According to r²SCAN, the (110) surface of Ti4TaAl3 (I4/mcm) has a γ_surf of 1.98 J/m².
According to r²SCAN+rVV10, Pr3AsBr3 (I4132) has an enthalpy of formation of -1.85 eV atom⁻¹.
At the r²SCAN level, the (103) facet of dysprosium cobalt germanide DyCo₂Ge₂ (I4/mmm) shows an E_vac − EF of 4.37 eV.
At the r²SCAN+rVV10 level, 6R-CaSi2 (R-3m) shows a bulk modulus of 68 GPa.
At the r²SCAN level, the (010) facet of tantalum aluminum carbide Ta₃AlC (Cmcm) shows an E_vac − EF of 4.32 eV.
At the r²SCAN level, the chromium nickel phosphide CrNiP (Pnma) shows an enthalpy of formation of -0.61 eV atom⁻¹.
According to HSEsol, Ag₁₈MnN₆Se₅O₁₈ (P1) has a theoretical density of 6.60 g/cm^3 and a signed distance to the hull of all other phases (positive above) of 377 meV/atom.
At the the study of a defect (r²SCAN, against HSE06's band edges) level, an I interstitial defect (Iᵢ) in aluminum tin oxide Al₄SnO₇ (Pmn2₁) shows a defect formation energy at mid-gap under the most favorable growth conditions of 3.71 eV and an interstitial formation energy at mid-gap (elemental reference) of 2.65 eV.
According to r²SCAN, a neutral Sb vacancy in Ca2Pd3Sb4 (I4/mmm) has a change in net magnetic moment per vacancy of 0.00 Bohr magnetons.
At the r²SCANh level, the gold scandium titanium sulfide Au₈Sc₇TiS₁₆ (R-3m) shows an enthalpy of formation of -1.39 eV atom⁻¹.
At the r²SCAN level, the (001) facet of Ce-Ni-Pt compound Ce₄Ni₃Pt (Pmm2) shows a γ_surf of 0.79 J/m².
According to r²SCAN, the (10-11) facet of Ca-Rh-Zn compound Ca₂RhZn₆ (R-3m) has a γ_surf of 0.96 J/m².
According to r²SCAN+rVV10, rock-salt ZnO (Fm-3m) (remark: or more) has a smallest splitting between the lowest and next conduction bands near the conduction band minimum of 5.00 eV and a splitting between the lowest and next conduction bands at the conduction band minimum of 5.00 eV.
According to r²SCAN, a neutral O vacancy (VO) in delafossite NdCuO₂ (μ_O at the O-rich limit) has a defect formation enthalpy ΔHf of 5.39 eV.
According to r²SCAN+U, the (111) facet of magnesium molybdenum oxide MgMo₂O₄ (Fd-3m) (remark: with the H2O split) has a H₂O adsorption energy (ΔE_ads) at a cationic metal or metalloid center of -2.42 eV and a H₂O adsorption energy minus NH₃ adsorption energy on a metal/metalloid cation of -0.78 eV.
According to r²SCAN, the scandium hafnium oxide Sc₃HfO₆ (P2₁/m) has a degree of elongation of the equilibrium particle shape of 1.15, a flatness of the Wulff polyhedron of 1.01, a relative area of the most exposed facet family in the Wulff construction of 33 %, a mean specific surface energy of the Wulff polyhedron of 1.36 J/m², a ΔEf (5 nm particle) of -3.530 eV atom⁻¹ and a sphericity (Wulff construction) of 0.92.